When monoclinic GeSi5 [P2/m, monoclinic] (at 3 GPa) is calculated with PBEsol, the orientationally averaged effective hole mass (harmonic average) is 0.208 m0.

We ran PBE on ScInAl2O6 [R3] (-2% biaxial strain in the (0001) plane) (remark: doubtful) and found that its orientationally averaged effective hole mass (harmonic average) is 2.140 m0.